Calculated properties

Compound & Method & Remark & Reaction enthalpy at 298 K [eV] \\
\hline
the reaction MoF6(g) + 6 Al(CH3)3(g) → Mo(s) + 6 Al(CH3)2F(g) + 3 C2H6(g) & ωB97M(2) with measured sublimation enthalpies & the same calculation in ωB97M-V missed its lab check & -10.35 \\